| Formula | Space group | Case | Method | Smallest nearest-neighbour separation between rhodium atoms [Å] | Shortest Rh–Mo distance [Å] | Smallest nearest-neighbour separation between molybdenum atoms [Å] |
|---|---|---|---|---|---|---|
| Mo | Im-3m | randomly distributed substitutional Rh on Mo sites, defect-to-lattice-site ratio 12.0:100 | GGA-PBEsol | 2.74 | 2.53 | 2.54 |